Calculated properties

Compound	Symmetry	Case	Method	Remark	Energy difference ΔE with respect to the P-6m2 arrangement having 33% dissimilar-atom pairs [meV/atom]
ordered AlSe0.5S0.5	P3m1, trigonal	P3m1 ordering, 0% unlike pairs	PBE+D3(BJ)	-	-0.143
ordered InSe0.5S0.5	P3m1, trigonal	P3m1 ordering, 33% unlike pairs	PBE+D3	doubtful: it includes the strain energy of another functional's geometry	0.193
Ga2SeS	P3m1	P3m1 order with 0% unlike pairs	PBE+D4	doubtful: it includes the strain energy of another functional's geometry	0.614